Within DD-RSH-CAM, Nb(Si) in 4H-silicon carbide (space group P63mc, hexagonal) (on the 2a site with 4 C neighbours at a mean 1.88 Å) is found to have a highest stable charge of 1 e and a lowest stable charge of -1 e. Al(Si) in α-silicon nitride (on the 6c site with 4 N neighbours at a mean 1.73 Å) was studied in DD-RSH-CAM (remark: a lower state may be missing; the carriers may be the host's own; a charge may not be stable; a further charge may be stable; this method missed its lab check), where its highest stable charge equals 1 e. Cl(i) in CuAu-ordered Ga0.5Al0.5As (space group P-4m2, tetragonal) (an ordered alloy) was studied in r2SCAN with HSE06 band edges (remark: a lower state may be missing), where its highest stable charge equals 1 e and its lowest stable charge equals -1 e. Within DD-RSH-CAM, Li on Zr's site in monoclinic ZrO2 (space group P21/c) (remark: a further charge may be stable) is found to have a highest stable charge of 1 e and a lowest stable charge of -3 e. Ru(i) in hexagonal lanthanum oxide (space group P-3m1, trigonal) was studied in HSE (remark: a lower state may be missing; a further charge may be stable; this method missed its lab check), where its highest stable charge equals 5 e and its lowest stable charge equals 0.00 e. Within HSE, interstitial Ru in B-Ta2O5 (space group C2/c) (remark: a lower state may be missing; a further charge may be stable; a charge may not be stable; the carriers may be the host's own; this method missed its lab check) is found to have a highest stable charge of 6 e. Mg(Hf) in orthorhombic HfO2 (hafnium oxide) (space group Pca21, orthorhombic) was studied in r2SCAN with HSE06 band edges (remark: a further charge may be stable), where its highest stable charge equals 0.00 e and its lowest stable charge equals -2 e. Ti(Zn) in ZnTe (zinc telluride) was studied in r2SCAN+rVV10 with HSE06 band edges (remark: a charge may not be stable; this method missed its lab check), where its highest stable charge equals 2 e and its lowest stable charge equals -1 e.